Calculated properties

USi2 (I4_1/amd, #141) | LDA | spin moment of U 1.15 μB
Bi2O2Se (I4/mmm, #139) | BLYP (remark: of the electrons alone, at long wavelengths) | refractive index 3.56 | birefringence 0.502
HfAu3 (Pmmn, #59) | PBE0 | formation energy -0.49 eV/atom
KEuPSe4 (P21/m) | rVV10 | formation energy -0.96 eV/atom